Relaxed structures from a DFT study of Ge on Si's site at the Si core of the Lomer edge dislocation in SiC (F-43m)

They can include metastable forms and reference structures, such as a clean host or a free molecule. Learned potentials proposed many of the starting structures, and made any amorphous part.

The defect in the dipole's cell (C280GeSi279, charge +2), relaxed in r2SCAN:
560
Lattice="15.3561 -15.482 -1.5404 15.3562 15.482 1.5401 0 0 12.3218" pbc="T T T"
Si 15.317 -13.821 0.002
C 13.915 -12.654 0.001
C 16.968 -12.726 0.001
Si 15.75 -9.397 0.001
Si 18.828 -9.438 0.002
Si 12.74 -9.322 0.001
Si 9.73 -9.209 0
C 20.433 -8.353 0
C 14.277 -8.266 -0.001
C 17.312 -8.302 0.001
C 8.188 -8.195 0
C 11.272 -8.209 0
Si 6.647 -5.162 0
Si 9.726 -5.162 0
Si 12.735 -5.073 -0.001
Si 15.732 -4.989 -0.001
Si 18.821 -4.949 -0.001
Si 21.967 -4.88 0
Si 25.121 -4.88 0
C 8.188 -4.178 0
C 5.174 -4.06 0.002
C 11.198 -4.057 -0.001
C 14.164 -3.903 -0.001
C 17.214 -3.858 -0.001
C 20.339 -3.789 -0.001
C 26.748 -3.79 0.001
C 23.544 -3.692 0
Si 7.033 -1.056 0.011
Si 9.337 -1.039 0
Si 4.174 -0.681 0.008
Si 12.191 -0.673 -0.001
Si 1.127 -0.582 0.002
Si 15.244 -0.581 -0.002
Si 18.352 -0.517 -0.002
Si 28.734 -0.517 0.002
Si 21.548 -0.368 -0.001
Si 25.54 -0.368 0.001
C 5.885 0.344 0.053
C 15.068 -14.905 1.542
Si 14.077 -11.566 1.541
Si 17.126 -11.632 1.541
C 18.76 -10.56 1.541
C 15.665 -10.491 1.54
C 12.677 -10.377 1.54
Si 8.187 -7.183 1.54
Si 11.275 -7.188 1.54
Si 14.289 -7.197 1.54
Si 17.326 -7.191 1.54
Si 20.437 -7.203 1.54
Si 23.544 -7.206 1.54
C 6.639 -6.177 1.541
C 9.736 -6.177 1.54
C 12.78 -6.118 1.539
C 15.787 -6.08 1.539
C 18.867 -6.074 1.539
C 21.989 -6.034 1.54
Si 8.189 -3.18 1.543
Si 5.246 -3.022 1.544
Si 11.124 -3.017 1.54
Si 14.037 -2.82 1.539
Si 17.094 -2.759 1.539
Si 20.256 -2.668 1.539
Si 26.833 -2.668 1.541
Si 23.545 -2.539 1.54
C 6.77 -2.061 1.549
C 9.604 -2.048 1.54
C 3.926 -1.762 1.545
C 12.443 -1.754 1.539
C 15.463 -1.666 1.539
C 18.558 -1.61 1.539
C 28.529 -1.611 1.542
C 21.771 -1.479 1.539
C 25.317 -1.479 1.541
Si 10.133 1.441 1.54
Si 3.051 1.599 1.542
Si 13.32 1.601 1.539
Si 16.413 1.662 1.539
Si 19.437 1.755 1.539
Si 27.651 1.755 1.542
Si 22.256 2.08 1.539
Si 24.833 2.08 1.541
C 8.192 2.411 1.54
C 4.78 2.655 1.541
C 11.595 2.655 1.54
C 14.763 2.755 1.54
C 17.817 2.827 1.54
C 20.704 3.044 1.54
C 26.384 3.045 1.541
C 23.544 3.32 1.54
Si 6.624 5.946 1.54
Si 9.757 5.952 1.543
Si 12.903 6.041 1.541
Si 15.981 6.084 1.54
Si 18.991 6.16 1.54
Si 22.001 6.274 1.54
C 8.189 7.112 1.54
C 11.302 7.132 1.542
C 14.418 7.177 1.541
C 17.454 7.215 1.541
C 20.46 7.274 1.541
Si 18.993 10.408 1.541
Si 12.91 10.533 1.542
Si 15.998 10.492 1.542
C 14.516 11.623 1.542
C 17.565 11.576 1.542
Si 6.232 1.433 1.554
Si 15.318 -13.821 3.082
C 13.915 -12.654 3.081
C 16.969 -12.726 3.081
Si 15.75 -9.398 3.081
Si 18.83 -9.441 3.081
Si 12.741 -9.322 3.081
Si 9.73 -9.209 3.081
C 20.432 -8.352 3.08
C 14.277 -8.266 3.08
C 17.314 -8.304 3.08
C 8.188 -8.196 3.08
C 11.272 -8.209 3.08
Si 6.647 -5.163 3.081
Si 9.728 -5.164 3.081
Si 12.736 -5.073 3.08
Si 15.732 -4.989 3.079
Si 18.822 -4.949 3.08
Si 21.967 -4.88 3.08
Si 25.121 -4.88 3.081
C 8.189 -4.181 3.083
C 5.174 -4.063 3.083
C 11.199 -4.058 3.079
C 14.164 -3.903 3.079
C 17.214 -3.858 3.079
C 20.339 -3.789 3.08
C 26.748 -3.79 3.081
C 23.544 -3.692 3.08
Si 7.033 -1.045 3.083
Si 9.337 -1.041 3.08
Si 4.179 -0.678 3.084
Si 12.19 -0.674 3.079
Si 1.129 -0.582 3.082
Si 15.243 -0.581 3.079
Si 18.352 -0.517 3.079
Si 28.735 -0.517 3.082
Si 21.548 -0.368 3.079
Si 25.541 -0.368 3.082
C 5.899 0.376 3.09
C 10.472 0.38 3.08
C 2.8 0.516 3.082
C 13.573 0.518 3.079
C 16.663 0.577 3.079
C 19.76 0.673 3.079
C 27.327 0.672 3.082
C 22.728 1.067 3.08
C 24.36 1.066 3.081
Si 8.188 3.581 3.081
Si 4.909 3.764 3.082
Si 11.465 3.764 3.08
Si 14.604 3.85 3.08
Si 17.654 3.916 3.079
Si 20.608 4.096 3.079
Si 26.48 4.096 3.082
Si 23.544 4.284 3.08
C 6.597 4.783 3.081
C 9.779 4.785 3.081
C 12.971 4.92 3.08
C 16.067 4.99 3.081
C 19.055 5.104 3.081
C 22.014 5.268 3.08
C 25.075 5.268 3.081
Si 11.297 8.28 3.082
Si 14.404 8.289 3.081
Si 17.441 8.284 3.081
Si 20.455 8.295 3.08
C 9.743 9.448 3.081
C 12.865 9.408 3.082
C 15.942 9.399 3.082
C 18.95 9.362 3.082
Si 14.635 12.723 3.082
Si 17.689 12.658 3.084
C 16.266 13.814 3.082
C 15.068 -14.905 4.622
Si 14.077 -11.566 4.622
Si 17.126 -11.632 4.621
C 18.76 -10.56 4.621
C 15.665 -10.491 4.621
C 12.677 -10.377 4.621
Si 8.187 -7.184 4.621
Si 11.275 -7.189 4.621
Si 14.29 -7.198 4.62
Si 17.326 -7.192 4.62
Si 20.437 -7.203 4.62
Si 23.544 -7.206 4.62
C 6.64 -6.178 4.621
C 9.737 -6.179 4.621
C 12.78 -6.118 4.62
C 15.787 -6.081 4.619
C 18.867 -6.074 4.62
C 21.989 -6.034 4.62
Si 8.188 -3.177 4.621
Si 5.247 -3.021 4.622
Si 11.124 -3.017 4.62
Si 14.037 -2.82 4.619
Si 17.094 -2.759 4.619
Si 20.255 -2.668 4.62
Si 26.833 -2.668 4.622
Si 23.545 -2.539 4.621
C 6.769 -2.053 4.622
C 9.604 -2.049 4.62
C 3.928 -1.759 4.622
C 12.443 -1.754 4.62
C 15.462 -1.666 4.619
C 18.558 -1.609 4.619
C 28.529 -1.61 4.622
C 21.771 -1.479 4.62
C 25.317 -1.479 4.622
Si 6.239 1.437 4.622
Si 10.132 1.44 4.62
Si 3.053 1.6 4.622
Si 13.319 1.601 4.62
Si 16.412 1.662 4.619
Si 19.437 1.755 4.619
Si 27.651 1.755 4.622
Si 22.256 2.08 4.619
Si 24.833 2.08 4.622
C 8.189 2.41 4.621
C 4.781 2.655 4.622
C 11.593 2.655 4.62
C 14.762 2.755 4.62
C 17.817 2.827 4.62
C 20.704 3.044 4.62
C 26.384 3.045 4.621
C 23.544 3.32 4.621
Si 6.623 5.947 4.621
Si 9.753 5.948 4.621
Si 12.901 6.04 4.621
Si 15.98 6.084 4.621
Si 18.991 6.16 4.62
Si 22.001 6.273 4.62
C 8.188 7.112 4.621
C 11.3 7.13 4.621
C 14.417 7.176 4.621
C 17.453 7.214 4.622
C 20.46 7.273 4.621
Si 18.992 10.406 4.623
Si 12.91 10.534 4.622
Si 15.997 10.491 4.622
C 14.516 11.623 4.622
C 17.564 11.575 4.623
Si 15.317 -13.821 6.163
C 13.915 -12.654 6.162
C 16.968 -12.726 6.162
Si 15.75 -9.397 6.161
Si 18.828 -9.438 6.159
Si 12.74 -9.322 6.162
Si 9.73 -9.209 6.162
C 20.433 -8.353 6.161
C 14.277 -8.266 6.16
C 17.313 -8.302 6.159
C 8.188 -8.195 6.161
C 11.272 -8.209 6.161
Si 6.647 -5.163 6.161
Si 9.728 -5.164 6.16
Si 12.736 -5.074 6.16
Si 15.732 -4.989 6.16
Si 18.821 -4.949 6.16
Si 21.967 -4.88 6.161
Si 25.121 -4.88 6.161
C 8.189 -4.181 6.159
C 5.174 -4.063 6.161
C 11.199 -4.058 6.16
C 14.164 -3.903 6.16
C 17.214 -3.858 6.159
C 20.339 -3.789 6.16
C 26.748 -3.79 6.162
C 23.544 -3.692 6.161
Si 7.034 -1.045 6.16
Si 9.337 -1.041 6.161
Si 4.179 -0.678 6.161
Si 12.19 -0.674 6.16
Si 1.129 -0.582 6.163
Si 15.243 -0.581 6.159
Si 18.352 -0.517 6.159
Si 28.735 -0.517 6.163
Si 21.548 -0.368 6.16
Si 25.541 -0.368 6.162
C 5.899 0.376 6.154
C 10.472 0.38 6.16
C 2.8 0.516 6.162
C 13.573 0.518 6.16
C 16.663 0.577 6.16
C 19.76 0.673 6.16
C 27.327 0.672 6.162
C 22.728 1.067 6.16
C 24.36 1.066 6.162
Si 8.188 3.581 6.161
Si 4.909 3.764 6.161
Si 11.465 3.764 6.16
Si 14.604 3.85 6.16
Si 17.654 3.916 6.16
Si 20.608 4.096 6.16
Si 26.48 4.096 6.162
Si 23.544 4.284 6.161
C 6.597 4.783 6.161
C 9.779 4.785 6.161
C 12.971 4.921 6.161
C 16.067 4.99 6.161
C 19.055 5.105 6.161
C 22.014 5.268 6.161
C 25.075 5.268 6.161
Si 11.296 8.28 6.161
Si 14.404 8.289 6.161
Si 17.44 8.283 6.162
Si 20.455 8.294 6.161
C 9.743 9.448 6.161
C 12.865 9.408 6.161
C 15.942 9.398 6.162
C 18.95 9.361 6.162
Si 14.636 12.723 6.162
Si 17.69 12.658 6.162
C 16.267 13.814 6.163
C 15.066 -14.905 7.703
Si 14.076 -11.566 7.702
Si 17.124 -11.631 7.701
C 18.756 -10.554 7.698
C 15.663 -10.49 7.701
C 12.676 -10.377 7.701
Si 8.187 -7.183 7.702
Si 11.275 -7.188 7.702
Si 14.289 -7.198 7.701
Si 17.326 -7.192 7.7
Si 20.437 -7.204 7.701
Si 23.545 -7.207 7.701
C 6.639 -6.177 7.702
C 9.736 -6.177 7.701
C 12.78 -6.118 7.7
C 15.787 -6.081 7.7
C 18.867 -6.074 7.7
C 21.989 -6.035 7.701
Si 8.189 -3.18 7.698
Si 5.246 -3.022 7.7
Si 11.124 -3.017 7.7
Si 14.037 -2.82 7.7
Si 17.094 -2.759 7.7
Si 20.255 -2.668 7.7
Si 26.833 -2.668 7.702
Si 23.545 -2.539 7.701
C 6.77 -2.061 7.694
C 9.604 -2.048 7.7
C 3.926 -1.762 7.699
C 12.444 -1.754 7.7
C 15.463 -1.666 7.7
C 18.558 -1.61 7.7
C 28.529 -1.611 7.703
C 21.771 -1.479 7.7
C 25.317 -1.479 7.702
Si 6.232 1.433 7.689
Si 10.133 1.441 7.701
Si 3.051 1.599 7.703
Si 13.32 1.601 7.7
Si 16.413 1.662 7.7
Si 19.437 1.755 7.7
Si 27.651 1.755 7.703
Si 22.256 2.08 7.7
Si 24.833 2.08 7.702
C 8.192 2.411 7.702
C 4.78 2.655 7.702
C 11.595 2.655 7.701
C 14.763 2.755 7.701
C 17.817 2.827 7.701
C 20.704 3.044 7.701
C 26.384 3.045 7.702
C 23.544 3.32 7.701
Si 6.624 5.946 7.702
Si 9.757 5.952 7.699
Si 12.903 6.041 7.701
Si 15.981 6.084 7.701
Si 18.991 6.16 7.701
Si 22.001 6.273 7.701
C 8.189 7.112 7.701
C 11.302 7.132 7.7
C 14.418 7.177 7.702
C 17.454 7.214 7.702
C 20.46 7.273 7.702
Si 18.992 10.406 7.702
Si 12.91 10.533 7.702
Si 15.997 10.491 7.702
C 14.516 11.623 7.703
C 17.564 11.575 7.702
Si 15.314 -13.82 9.243
C 13.912 -12.654 9.242
C 16.96 -12.725 9.242
Si 15.75 -9.397 9.241
Si 18.828 -9.439 9.241
Si 12.74 -9.322 9.242
Si 9.73 -9.209 9.242
C 20.433 -8.353 9.241
C 14.277 -8.266 9.241
C 17.313 -8.303 9.241
C 8.188 -8.195 9.242
C 11.271 -8.209 9.241
Si 6.647 -5.162 9.242
Si 9.726 -5.162 9.242
Si 12.735 -5.073 9.241
Si 15.732 -4.989 9.24
Si 18.821 -4.949 9.24
Si 21.967 -4.88 9.241
Si 25.122 -4.88 9.242
C 8.188 -4.178 9.242
C 5.174 -4.06 9.243
C 11.198 -4.057 9.241
C 14.164 -3.903 9.24
C 17.214 -3.858 9.24
C 20.339 -3.789 9.24
C 26.748 -3.79 9.242
C 23.544 -3.692 9.241
Si 7.033 -1.056 9.232
Si 9.337 -1.039 9.241
Si 4.174 -0.681 9.236
Si 12.191 -0.673 9.24
Si 1.127 -0.582 9.243
Si 15.244 -0.581 9.24
Si 18.352 -0.517 9.24
Si 28.734 -0.517 9.243
Si 21.548 -0.368 9.24
Si 25.54 -0.368 9.243
C 5.885 0.344 9.19
C 10.474 0.381 9.242
C 2.797 0.516 9.243
C 13.574 0.518 9.241
C 16.663 0.577 9.24
C 19.761 0.673 9.24
C 27.326 0.672 9.243
C 22.728 1.067 9.24
C 24.36 1.066 9.242
Si 8.207 3.593 9.234
Si 4.901 3.77 9.239
Si 11.471 3.765 9.24
Si 14.606 3.85 9.241
Si 17.655 3.916 9.24
Si 20.609 4.096 9.24
Si 26.48 4.096 9.243
Si 23.544 4.284 9.241
C 6.6 4.78 9.244
C 9.787 4.793 9.237
C 12.974 4.922 9.241
C 16.068 4.99 9.242
C 19.056 5.105 9.242
C 22.014 5.268 9.241
C 25.074 5.268 9.242
Si 11.297 8.28 9.241
Si 14.405 8.289 9.242
Si 17.441 8.284 9.242
Si 20.455 8.295 9.242
C 9.744 9.448 9.242
C 12.865 9.408 9.242
C 15.943 9.399 9.243
C 18.95 9.362 9.243
Si 14.635 12.723 9.243
Si 17.689 12.658 9.241
C 16.266 13.814 9.243
C 15.066 -14.905 10.783
Si 14.075 -11.566 10.783
Si 17.124 -11.631 10.783
C 18.756 -10.554 10.786
C 15.663 -10.49 10.782
C 12.676 -10.377 10.782
Si 8.187 -7.183 10.782
Si 11.274 -7.188 10.782
Si 14.289 -7.197 10.781
Si 17.326 -7.192 10.781
Si 20.437 -7.204 10.781
Si 23.545 -7.207 10.782
C 6.639 -6.177 10.782
C 9.736 -6.177 10.782
C 12.779 -6.118 10.781
C 15.787 -6.081 10.781
C 18.867 -6.074 10.781
C 21.989 -6.035 10.781
Si 8.186 -3.175 10.782
Si 5.247 -3.019 10.783
Si 11.123 -3.016 10.781
Si 14.037 -2.82 10.78
Si 17.094 -2.759 10.78
Si 20.255 -2.668 10.78
Si 26.833 -2.668 10.783
Si 23.545 -2.539 10.782
C 6.768 -2.05 10.783
C 9.603 -2.047 10.781
C 3.928 -1.756 10.783
C 12.443 -1.754 10.781
C 15.463 -1.666 10.78
C 18.558 -1.61 10.78
C 28.528 -1.611 10.783
C 21.771 -1.479 10.781
C 25.317 -1.479 10.782
Si 10.148 1.448 10.781
Ge 6.283 1.453 10.782
Si 3.043 1.602 10.783
Si 13.324 1.602 10.781
Si 16.414 1.662 10.78
Si 19.437 1.755 10.78
Si 27.65 1.755 10.783
Si 22.256 2.08 10.78
Si 24.833 2.08 10.783
C 8.28 2.446 10.782
C 4.731 2.688 10.782
C 11.605 2.658 10.781
C 14.766 2.756 10.781
C 17.818 2.827 10.781
C 20.705 3.044 10.781
C 26.383 3.045 10.782
C 23.544 3.32 10.782
Si 6.625 5.947 10.782
Si 9.757 5.952 10.782
Si 12.903 6.041 10.782
Si 15.981 6.084 10.782
Si 18.991 6.16 10.781
Si 22.001 6.274 10.781
C 8.189 7.112 10.782
C 11.302 7.132 10.782
C 14.418 7.177 10.782
C 17.454 7.215 10.783
C 20.46 7.274 10.782
Si 18.993 10.408 10.783
Si 12.911 10.533 10.783
Si 15.998 10.492 10.783
C 14.516 11.623 10.783
C 17.565 11.576 10.783
C 10.474 0.381 12.321
C 2.797 0.516 12.323
C 13.574 0.518 12.321
C 16.663 0.577 12.321
C 19.761 0.672 12.321
C 27.326 0.672 12.323
C 22.728 1.067 12.321
C 24.36 1.067 12.323
Si 8.207 3.593 12.33
Si 4.901 3.77 12.326
Si 11.471 3.765 12.323
Si 14.606 3.85 12.321
Si 17.655 3.916 12.321
Si 20.609 4.096 12.321
Si 26.479 4.096 12.323
Si 23.544 4.284 12.322
C 6.6 4.78 12.32
C 9.787 4.793 12.326
C 12.974 4.922 12.322
C 16.068 4.99 12.322
C 19.056 5.105 12.322
C 22.014 5.268 12.322
C 25.074 5.268 12.322
Si 11.297 8.28 12.323
Si 14.405 8.289 12.323
Si 17.441 8.284 12.323
Si 20.455 8.295 12.322
C 9.744 9.448 12.322
C 12.865 9.408 12.323
C 15.943 9.399 12.323
C 18.95 9.362 12.323
Si 14.635 12.723 12.323
Si 17.69 12.66 12.323
C 16.266 13.814 12.324
